[r2SCAN] silicon (Si) [Fd-3m], Si-site Bi at a perfect (undissociated) screw dislocation, Burgers vector 1/2⟨110⟩, line along ⟨110⟩, core structure: glide set, reconstructed with a double period, one defect per 15.4 Å of line: nearest-neighbor distance of Bi in bulk, q = +1 = 2.62 Å, net charge on the bismuth atom from Löwdin population analysis, for the bulk defect with total charge +1 = 0.31 e